r²SCAN predicts that the Nb_C defect in 4H-silicon carbide (space group P6_3mc) (4H, C(k) site, q = +2, 1 unpaired e⁻, off-center Nb) has an interatomic distance between Nb and the 4th nearest of the silicon atoms neighboring it or its starting position of 2.67 angstrom and a Nb–Si bond-stretching force constant (4th closest Si atom among the neighbours of Nb and of its original site) of 4.7 eV/Å².